Q: What does perturbation theory (r2SCAN) give for Mg2GaSbO6 (R3)?
A: The electronic dielectric constant supplied to AMSET is 3.7.